First-principles data

Q: What does HSE06 give for an Ag interstitial defect ($\mathrm{Ag_{i}}$) in antimonselite (antimony selenide)?
A: The r$_{min}$(Ag–Se), charge state q = +3 is 2.53 angstrom, the r$_{min}$(Ag–Se), charge state q = +1 is 2.51 angstrom and the r$_{min}$(Ag–Se), charge state q = -1 is 2.63 angstrom.

Task: estimate the r²SCAN result for an Ag atom occupying a Zn lattice site ($\mathrm{Ag_{Zn}}$) in MgSe$_4$Zn$_3$ (P$\bar{4}$3m) (ordered phase of the alloy).
Answer: r$_{min}$(Ag–Se), charge state q = 0 2.57 angstrom, magnitude of the Ag displacement from its lattice site for defect charge 0 0.01 angstrom, r$_{min}$(Ag–Se), charge state q = -1 2.62 angstrom and magnitude of the Ag displacement from its lattice site for defect charge -1 0.00 angstrom